DFT results

gas-phase dissociative ionization e⁻ + ZrCl3(OiPr) → ZrCl3⁺ + OiPr + 2 e⁻ / B2GP-PLYP-D3(BJ)//ωB97X-D3(BJ) (remark: not checked against measurements) / thermochemical threshold at 0 K 13.08 eV
gas-phase EI fragmentation SiCl(NH<sub>2</sub>) + e⁻ → [Si(NH<sub>2</sub>)]⁺ + Cl + 2e⁻ / CCSD(T)//ωB97X-D3(BJ) (remark: not checked against measurements) / thermochemical threshold at 0 K 11.30 eV
gas-phase dissociative electron attachment e⁻ + InEt2Cl → InEt2⁻ + Cl / CCSD(T)//ωB97X-D3(BJ) (remark: not checked against measurements) / thermochemical threshold at 0 K 3.00 eV
gas-phase dissociative ionization e⁻ + In(OiPr) → In⁺ + OiPr + 2 e⁻ / ωB97M-V//ωB97X-D3(BJ) (remark: not checked against measurements) / thermochemical threshold at 0 K 9.20 eV
gas-phase ion-pair formation e⁻ + Si(O)HMe → Si(O)H⁺ (rearranged) + CH3⁻ + e⁻ / CCSD(T)//ωB97X-D3(BJ) (remark: not checked against measurements) / thermochemical threshold at 0 K 9.79 eV
gas-phase ion-pair formation e⁻ + dmp → (CH3)2NCH2CH2⁺ (rearranged) + CH2⁻ + e⁻, parent molecule: 3-dimethylaminopropyl radical / PBE0-D3(BJ)//ωB97X-D3(BJ) (remark: not checked against measurements) / thermochemical threshold at 0 K 8.34 eV
gas-phase dissociative ionization e⁻ + MoCp(allyl)(CO)2 → MoCp(CO)2⁺ + allyl + 2 e⁻ / B2GP-PLYP-D3(BJ)//ωB97X-D3(BJ) (remark: not checked against measurements; a ground state's spin is unsure) / thermochemical threshold at 0 K 10.73 eV
gas-phase dissociative electron attachment e⁻ + Cu(OiPr) → Cu + OiPr⁻ / r2SCAN-D4//ωB97X-D3(BJ) (remark: not checked against measurements) / thermochemical threshold at 0 K 0.97 eV
gas-phase dissociative ionization e⁻ + MoO2Cl(NEt2) → MoO2Cl + NEt2⁺ (rearranged) + 2 e⁻ / PBE0-D3(BJ)//ωB97X-D3(BJ) (remark: not checked against measurements) / thermochemical threshold at 0 K 8.79 eV
the gas-phase dissociative electron attachment e⁻ + PHCl → PCl + H⁻ / r2SCAN-D4//ωB97X-D3(BJ) (remark: not checked against measurements) / thermochemical threshold at 0 K 2.31 eV
gas-phase dissociative electron attachment e⁻ + Hf(NMe2)2(OMe) → Hf(NMe2)2 + OCH3⁻ / ωB97M-V//ωB97X-D3(BJ) (remark: not checked against measurements) / thermochemical threshold at 0 K 3.37 eV
ionizing collision of an electron with a free InBr<sub>3</sub>(CO) molecule producing InBr<sub>2</sub>(CO) + Br⁺ + 2e / ωB97M-V//ωB97X-D3(BJ) (remark: not checked against measurements) / thermochemical threshold at 0 K 14.94 eV
the gas-phase dissociative electron attachment e⁻ + CH2FCH2F → CH2FCHF + H⁻, parent molecule: 1,2-difluoroethane / r2SCAN-D4//ωB97X-D3(BJ) (remark: not checked against measurements) / thermochemical threshold at 0 K 3.27 eV
gas-phase ion-pair formation e⁻ + YCl3(SMe2) → YCl3⁻ + Me2S⁺ + e⁻ / r2SCAN-D4//ωB97X-D3(BJ) (remark: not checked against measurements) / thermochemical threshold at 0 K 8.07 eV
dissociative electron capture by gaseous AsFBr2 to give AsBr2 + F⁻ / r2SCAN-D4//ωB97X-D3(BJ) (remark: not checked against measurements) / thermochemical threshold at 0 K 1.12 eV
the gas-phase dissociative ionization e⁻ + RuMe(CO) → RuMe⁺ + CO + 2 e⁻ / ωB97M-V//ωB97X-D3(BJ) (remark: not checked against measurements; a ground state's spin is unsure) / thermochemical threshold at 0 K 9.35 eV